DFT-HSE06 gives V2O5 [Pnnm] an energy of formation of -2.4 eV/atom. As measured, V2O5 (Pmmn) has a formation enthalpy of -1562 kJ/mol, or -2.313 eV/atom (298 K).
DFT-r2SCAN predicts that Li4Ta3Mo4Re3N16 [Amm2] has an energy of formation of -0.9 eV/atom.
r²SCAN+rVV10 gives Si5C5H2 [P3m1] an energy of formation of -0.3 eV/atom.
DFT-r2SCAN predicts that ScZrN2 [P4/nmm] has an energy of formation of -2.1 eV/atom.
DFT-r2SCAN predicts that Zr9Ga2C6 [P-3m1] has an energy of formation of -0.9 eV/atom.
DFT-r2SCAN gives Ir3GeSi2 [Pnma] an energy of formation of -0.6 eV/atom.
DFT-r2SCAN gives In2HfO5 [Cmcm] an energy of formation of -2.5 eV/atom.
DFT-r2SCAN predicts that TaNi2Pd [Pmmn] has an energy of formation of -0.4 eV/atom.
r²SCANh gives K4CuCl5 [C2/m] an energy of formation of -1.9 eV/atom.
DFT-r2SCAN gives Sr4YBiSe4 [I4/m] an energy of formation of -2.1 eV/atom.
r²SCAN+U predicts that AgFe(CO3)(SeO3) [R3] has an energy of formation of -1.2 eV/atom.
r²SCAN+rVV10 gives Ba3GeO [Pnma] an energy of formation of -1.6 eV/atom.
r²SCAN+rVV10 predicts that Pd(SeO3)2 [P21/c] has an energy of formation of -0.7 eV/atom.
DFT-r2SCAN gives LiTiW3Si8N16 [P63/mmc] an energy of formation of -1.1 eV/atom.
DFT-r2SCAN gives CaHf3N4 [P63/mmc] an energy of formation of -1.9 eV/atom.
DFT-r2SCAN predicts that PdAuBe2 [Fm-3m] has an energy of formation of -0.3 eV/atom.
DFT-r2SCAN gives Sc7Ga(AsO4)8 [Cmm2] (spin-unpolarized) an energy of formation of -2.3 eV/atom.
DFT-r2SCAN predicts that Mn4VN5 [I4/mmm] has an energy of formation of -0.7 eV/atom.
DFT-r2SCAN predicts that B7AsO12 [P21/c] has an energy of formation of -2.4 eV/atom.
r²SCAN+D4 gives LaI2 [P-3m1] an energy of formation of -1.6 eV/atom.
DFT-r2SCAN predicts that Hf11N12 [P-3m1] has an energy of formation of -1.8 eV/atom.
DFT-r2SCAN gives MgNiPt4Zn4 [P21/m] an energy of formation of -0.6 eV/atom.
DFT-r2SCAN gives CsSc3ZrS6 [P21/m] an energy of formation of -2.0 eV/atom.
r²SCAN+U predicts that TlCa5Co2(SeO3)8 [C2] has an energy of formation of -1.7 eV/atom.